Simulation summary

monoclinic gallium yttrium nitride (GaYN2) [Cm]
functional: PET-OMAD-S (machine-learned potential)
ΔEf: -1.0 eV/atom

tetragonal TiHfCN [P4/mmm], +2.25% biaxial strain in the (001) plane, other dimensions held
functional: GGA-PBE
average DOS within approximately ±0.2 eV of the Fermi level: 0.309 states/eV per atom
⟨vF⟩: 6.439 10⁵ m/s
energy difference ΔE with respect to the unstrained lattice: 21.89 meV per atom
mean in-plane stress (negative in compression): 13.46 GPa

monoclinic GeC3O8 [C2]
functional: r²SCAN
cell volume per atom: 9 Å3/atom

La2ScAlO6 [P-6m2]
functional: LDA
electron effective mass: 0.98 m_e